According to r2SCAN+D3(BJ), C28H14O6 (P21/c) (under 4 GPa) has a conduction-band effective mass of 1.81 mₑ.
According to DFT-r2SCAN, SrEuHg4Sn4 (P4mm) has a formation energy per atom of -0.31 eV per atom.